Computed values

Compound	Symmetry	System	Theory	Remark	Impurity–vacancy binding energy (positive if attractive) [eV]
cubic titanium carbide	Fm-3m	In diffusing by the vacancy mechanism, substitutional on the C site, paired with V_C	RPBE on r2SCAN geometries	not checked against measurements	0.12
tetragonal niobium nitride Nb4N3	I4/mmm	Sn diffusing by the vacancy mechanism, substitutional on the Nb site, paired with V_Nb	optB86b-vdW on r2SCAN geometries	not checked against measurements; the host rearranges differently round the pair and the lone vacancy	0.70